Simulation summary

BeCo2O4 in Fd-3m
functional: DFT-r2SCAN
formation energy: -1.79 eV per atom